Simulation summary

HSE06 with spin-orbit coupling where it matters, at 300 K gives ordered CdTe₀.₈S₀.₂ (space group P3m1, trigonal) a density of states effective mass of holes calculated with the HSE06 hybrid functional of 0.38 m₀.
HSE06 with spin-orbit coupling where it matters, at 300 K predicts that CsSb₅S₈ (space group Cm, monoclinic) has a density of states effective mass of holes calculated with the HSE06 hybrid functional of 3.56 m₀.
HSE06 hybrid DFT gives CdGe₂I₆ (space group P3̄1m, trigonal) a density of states effective mass of holes calculated with the HSE06 hybrid functional of 0.81 m₀, a Nv*K* for holes (HSE06) of 1.0, a smallest principal hole effective mass (HSE06) of 0.59 m₀, a HSE06-calculated hole mass mh along the highest-mass direction of 1.03 m₀, a min[E_VB1(k) − E_VB2(k)] for the top two valence bands near the VBM (HSE06) of 0.29 eV and an assured Nv*K* for holes (HSE06) of 1.0.
HSE06 with spin-orbit coupling where it matters, at 300 K gives ordered In₂Se₀.₅S₂.₅ (space group Pmmn, orthorhombic) a density of states effective mass of holes calculated with the HSE06 hybrid functional of 1.69 m₀.
HSE06 hybrid DFT gives CdSnI₄ (space group R3̄m, rhombohedral) a density of states effective mass of holes calculated with the HSE06 hybrid functional of 2.56 m₀, a Nv*K* for holes (HSE06) of 3.4, a smallest principal hole effective mass (HSE06) of 0.64 m₀, a HSE06-calculated hole mass mh along the highest-mass direction of 1.87 m₀, a min[E_VB1(k) − E_VB2(k)] for the top two valence bands near the VBM (HSE06) of 0.01 eV and an assured Nv*K* for holes (HSE06) of 3.4.
HSE06 with spin-orbit coupling where it matters, at 300 K gives AgAlSeS (space group Cc) a density of states effective mass of holes calculated with the HSE06 hybrid functional of 1.73 m₀.
HSE06 with spin-orbit coupling where it matters, at 300 K predicts that MgBeTe₂ (space group I4̄2d, tetragonal) has a density of states effective mass of holes calculated with the HSE06 hybrid functional of 0.68 m₀.
HSE06 with spin-orbit coupling where it matters, at 300 K predicts that TiSn₄O₁₀ (space group P1̄, triclinic) has a density of states effective mass of holes calculated with the HSE06 hybrid functional of 1.60 m₀.
HSE06 with spin-orbit coupling where it matters, at 300 K predicts that SrZn2O3 (space group Immm) has a density of states effective mass of holes calculated with the HSE06 hybrid functional of 3.27 m₀.
HSE06 with spin-orbit coupling where it matters, at 300 K predicts that CuInSeS (space group I212121) has a density of states effective mass of holes calculated with the HSE06 hybrid functional of 1.09 m₀.
HSE06 with spin-orbit coupling where it matters, at 300 K gives ordered PbZr₀.₅Ti₀.₅O₃ (space group I4mm, tetragonal) a density of states effective mass of holes calculated with the HSE06 hybrid functional of 0.96 m₀.
HSE06 with spin-orbit coupling where it matters, at 300 K gives ZnAlAsS (space group R3m, rhombohedral) (carriers: holes) a density of states effective mass of holes calculated with the HSE06 hybrid functional of 0.54 m₀.